According to r²SCAN, BaFe2P2I2 in Immm (remark: doubtful: the cells may differ in a second way, such as a distortion that only some of them made, so their differences needn't come from the stated change) has a density of states N(E) averaged over approximately EF ± 0.2 eV of 0.348 states/eV per atom, a spin polarisation in the vicinity of the Fermi level of -0.98 % and a maximum atom-resolved spin moment of 1.609 Bohr magnetons.
At the PBE level, HfNbN₂ in P4/mmm, #123 (remark: doubtful) shows a Fermi-surface average of vF of 8.134 10⁵ m/s.